First-principles data

[RPBE//r2SCAN+rVV10] α-cristobalite SiO2(101) with 4.9 F atoms per nm², ligand transfer F* + Sn(CH3)4 → CH3* + SnF(CH3)3, which hands CH3 to a top Si atom (originally bonded to 3 O and 1 F), 1.63 nm² cell (remark: not checked against measurements): adsorption energy E_ads prior to reaction, with negative values for exothermic adsorption = 0.36 eV, E_rxn, isolated reactants to isolated products = 0.20 eV, reaction energy to the adsorbed products, referenced to the separated reactants, excluding desorption = 0.52 eV, desorption energy of the product molecule = -0.32 eV